Calculated properties

Within r2SCAN+rVV10, EuLuCuTe3 (Cmcm) is found to have a magnetic moment of 1.2 μB per atom.
indium oxychloride (InOCl) (Pmmn, orthorhombic) was studied in optB86b-vdW, where its volume equals 20 Å³ per atom.